baddeleyite-type hafnium oxide, complex of an yttrium-for-hafnium substitution and a carbon-for-oxygen substitution (YHf–CO), charge 0, spin 1/2, on the O site with 3 Hf at a mean 2.08 Å, about C1 symmetry, nucleus: Hf with 7 O at 2.05 to 2.22 Å, 3.09 Å from the atom with the most spin; r²SCAN on HSE06 geometries (remark: the isotropic part lacks core polarization); ¹⁷⁷Hf Fermi contact hyperfine interaction 12.2 MHz; ¹⁷⁷Hf dipolar HFC A_dip (A∥ = A_iso + 2A_dip) 0.80 MHz
HZO (Pc, no. 7), complex of a fluorine-for-oxygen substitution and an aluminum-for-zirconium substitution (FO–AlZr), polar orthorhombic phase, Hf and Zr in alternate (001) planes, charge +1, spin 1/2, on the O site with 2 Hf and 1 Zr at a mean 2.11 Å, about C1 symmetry, nucleus: Hf with 7 O at 2.02 to 2.30 Å, 2.3 Å from the atom with the most spin; PBEsol on HSE06 geometries (remark: a lower, rearranged state exists; the isotropic part lacks core polarization); ¹⁷⁷Hf Fermi contact hyperfine interaction -7.37 MHz; ¹⁷⁷Hf dipolar HFC A_dip (A∥ = A_iso + 2A_dip) -0.15 MHz